[PBEsol] AlO in Imm2, on the lattice of GaO: reciprocal of the direction-averaged inverse hole effective mass = 1.310 m_0, arithmetic mean of the Voigt and Reuss shear moduli = 44.10 GPa, VRH-averaged elastic modulus E = 113.5 GPa, Hill-averaged Poisson ratio = 0.287, speed of sound (longitudinal, polycrystalline) = 7.965 km s⁻¹
[PBEsol] YLuTa2N4O2 in Fmm2: reciprocal of the direction-averaged inverse hole effective mass = 0.304 m_0, optical transition energy (median) = 4.386 eV